1. triclinic C14H6K2O18Tb2 (P-1): HSE06 hybrid DFT (remark: 4f levels left out) calculated Eg 4.5 eV
2. AgScCl4 (C2/m): r²SCAN+rVV10 shifted to the HSE06 gap n (λ = 589 nm, E nearly ⊥ bc) 1.86, n (E ∥ b, λ = 589 nm) 1.95, principal refractive index at 589 nm (axis inclined 8° to c) 2.04
3. rhombohedral SrSnF6 (R-3): r2SCAN meta-GGA effective mass of electrons 0.74 m₀
4. monoclinic Pd2Se (C2/c): r2SCAN meta-GGA E_form -0.2 eV per atom
5. monoclinic AsN (C2/m): HSE06 hybrid DFT calculated Eg^dir 2.79 eV, calculated band gap including spin-orbit coupling 2.10 eV, calculated spin-orbit-corrected direct band-gap energy 2.78 eV
6. orthorhombic YSc2Rh (Cmcm): r2SCAN meta-GGA Rh-site Vzz -8.24 ×10²¹ V/m², Rh-site field-gradient asymmetry parameter 0.94
7. Sr2Au3Ga6 (P-62m): r2SCAN meta-GGA lightness (L*) 81, CIELAB a* 5, CIELAB yellow-blue coordinate b* 4, C* (CIELAB color) 6
8. orthorhombic Pb3TeO4I2 (Amm2): r²SCAN shifted to the HSE06 gap + spin-orbit coupling refractive index in the long-wavelength limit 2.51, high-frequency relative permittivity 6.29, index of refraction n for 589 nm light 2.73, Δn(λ → ∞) 0.152, refractive-index anisotropy at 589 nm 0.214, energy at which direct absorption first reaches 1 per micrometre 2.46 eV